Computed values

Compound & System & Method & Remark & Maximum total electron ionization cross section σ$_{max}$ [Å²] & Electron energy at the ionization cross section maximum [eV] \\
\hline
gaseous SiH2BrI & name: bromoiodosilane & binary-encounter-Bethe (BEB) theory on Hartree-Fock orbitals with an ωB97M-V threshold & not checked against measurements & 13.0 & 58 \\
gaseous CrO2(OH) & name: hydroxodioxochromium & binary-encounter-Bethe (BEB) theory on Hartree-Fock orbitals with an ωB97M-V threshold & not checked against measurements; its ionization threshold is unsure; Hartree-Fock's electronic state may differ from DFT's & 6.83 & 108 \\
gaseous RhF(OH) & name: fluoro(hydroxo)rhodium & binary-encounter-Bethe (BEB) theory on Hartree-Fock orbitals with an ωB97M-V threshold & not checked against measurements; Hartree-Fock's electronic state may differ from DFT's & 7.24 & 100 \\
gaseous Nb(NMe2)4 & name: tetrakis(dimethylamido)niobium & binary-encounter-Bethe (BEB) theory on Hartree-Fock orbitals with an ωB97M-V threshold & not checked against measurements; Hartree-Fock's electronic state may differ from DFT's & 37.8 & 74 \\
gaseous AlBr3 & name: aluminium tribromide & binary-encounter-Bethe (BEB) theory on Hartree-Fock orbitals with an ωB97M-V threshold & not checked against measurements & 13.9 & 62 \\
gaseous Mn(OAc) & name: (acetato)manganese & binary-encounter-Bethe (BEB) theory on Hartree-Fock orbitals with an ωB97M-V threshold & not checked against measurements; Hartree-Fock's electronic state may differ from DFT's & 10.0 & 87 \\
gaseous Ta(NMe2) & name: (dimethylamido)tantalum & binary-encounter-Bethe (BEB) theory on Hartree-Fock orbitals with an ωB97M-V threshold & not checked against measurements; its ionization threshold is unsure; Hartree-Fock's electronic state may differ from DFT's & 14.1 & 64 \\
gaseous Si(OEt)4 & name: tetraethoxysilane (TEOS) & binary-encounter-Bethe (BEB) theory on Hartree-Fock orbitals with an ωB97M-V threshold & not checked against measurements & 29.2 & 83 \\
gaseous Te(NHMe)2 & name: bis(methylamido)tellurium & binary-encounter-Bethe (BEB) theory on Hartree-Fock orbitals with an ωB97M-V threshold & not checked against measurements & 15.2 & 69 \\
gaseous AsN & name: arsenic mononitride & binary-encounter-Bethe (BEB) theory on Hartree-Fock orbitals with an ωB97M-V threshold & not checked against measurements & 5.27 & 67 \\
gaseous SiHF2I & name: difluoroiodosilane & binary-encounter-Bethe (BEB) theory on Hartree-Fock orbitals with an ωB97M-V threshold & not checked against measurements & 9.22 & 74 \\
gaseous SiH2(OH) & name: dihydrido(hydroxo)silicon & binary-encounter-Bethe (BEB) theory on Hartree-Fock orbitals with an ωB97M-V threshold & not checked against measurements & 5.69 & 71 \\
gaseous Nb(NMe2)3 & name: tris(dimethylamido)niobium & binary-encounter-Bethe (BEB) theory on Hartree-Fock orbitals with an ωB97M-V threshold & not checked against measurements; Hartree-Fock's electronic state may differ from DFT's & 28.8 & 74 \\
gaseous GeF2(NH2)2 & name: diaminodifluorogermane & binary-encounter-Bethe (BEB) theory on Hartree-Fock orbitals with an ωB97M-V threshold & not checked against measurements & 8.95 & 95 \\
gaseous WF6(SMe2) & name: (dimethyl sulfide)hexafluorotungsten & binary-encounter-Bethe (BEB) theory on Hartree-Fock orbitals with an ωB97M-V threshold & not checked against measurements; Hartree-Fock's electronic state may differ from DFT's & 16.6 & 104 \\
gaseous Nb(NH2)5 & name: pentaamidoniobium & binary-encounter-Bethe (BEB) theory on Hartree-Fock orbitals with an ωB97M-V threshold & not checked against measurements; Hartree-Fock's electronic state may differ from DFT's & 17.8 & 78 \\
gaseous PtCl(CO) & name: carbonylchloroplatinum & binary-encounter-Bethe (BEB) theory on Hartree-Fock orbitals with an ωB97M-V threshold & not checked against measurements; Hartree-Fock's electronic state may differ from DFT's & 11.3 & 79 \\
gaseous AlMe2(nPr) & name: dimethyl(propyl)aluminium & binary-encounter-Bethe (BEB) theory on Hartree-Fock orbitals with an ωB97M-V threshold & not checked against measurements & 17.4 & 70 \\
gaseous PCl2 & name: phosphorus dichloride & binary-encounter-Bethe (BEB) theory on Hartree-Fock orbitals with an ωB97M-V threshold & not checked against measurements & 9.44 & 67 \\
gaseous SiCpMe3 & name: (cyclopentadienyl)trimethylsilane & binary-encounter-Bethe (BEB) theory on Hartree-Fock orbitals with an ωB97M-V threshold & not checked against measurements & 22.8 & 72 \\
gaseous Bi(NH2) & name: amidobismuth & binary-encounter-Bethe (BEB) theory on Hartree-Fock orbitals with an ωB97M-V threshold & not checked against measurements & 7.77 & 56 \\
gaseous RuCp(SiH3)(CO)2 & name: dicarbonyl(cyclopentadienyl)(silyl)ruthenium & binary-encounter-Bethe (BEB) theory on Hartree-Fock orbitals with an ωB97M-V threshold & not checked against measurements; Hartree-Fock's electronic state may differ from DFT's & 23.8 & 80 \\
gaseous WF3 & name: tungsten trifluoride & binary-encounter-Bethe (BEB) theory on Hartree-Fock orbitals with an ωB97M-V threshold & not checked against measurements; Hartree-Fock's electronic state may differ from DFT's; a ground state's spin is unsure & 7.48 & 103 \\
gaseous Al(iPr) & name: isopropylaluminium & binary-encounter-Bethe (BEB) theory on Hartree-Fock orbitals with an ωB97M-V threshold & not checked against measurements & 12.3 & 62 \\